Simulation summary

ScGa5Al2N8 in Cm by HSE -> calculated widest DOS gap near the Fermi level E_F 3.699 eV, calculated energy of the lowest unoccupied state relative to the highest occupied state 3.699 eV